First-principles data

| Crystal | Space group | Functional | Remark | Result |
|---|---|---|---|---|
| PdAl4Si | R-3m | rMS-RPBEl | doubtful: it includes the strain energy of another functional's geometry | formation enthalpy -0.29 eV/atom |
| HfB | P2₁/m, no. 11 | DFT-LDA | - | electronic density of states near the Fermi level (within about 0.4 eV) 0.545 states/eV per atom |
| CuAgFrPo₂ | I-4m2, no. 119 | r2SCAN+D3(BJ)-ATM+SOC | - | electronic density of states near the Fermi level (within about 0.2 eV) 0.392 states/eV per atom |
| ZnMgCs₂STe₂ | Cm, no. 8 | r²SCAN | - | average Cs-site bond length (2 nearest neighbors) 3.447 Å |